We ran DFT-r2SCAN on trimolybdenum silicide/silicon(110), with segregated As and found that its interface energy is 1.22 J/m².
When cadmium silicon arsenide (110)/magnesium silicon arsenide (110) is calculated with r²SCAN+rVV10, the work of separation is 1.64 J/m², the shortest distance across is 2.35 Å and the interface dipole is 0.18 eV.
We ran r²SCAN+rVV10 with HSE06 band edges on Cmcm HfSi2(021) on P-1 In4Sn3O12(001) (remark: this method failed a lab check: a barrier's change between two metals on one substrate) and found that its electron barrier is -0.40 eV and its hole barrier is 3.18 eV.
We ran r²SCAN+rVV10 on Ia-3 Mg3P2(100) on P-4m2 Si3Ge(110) [diamond structure (100)] and found that its shortest distance across is 2.21 Å and its interface dipole is -0.77 eV.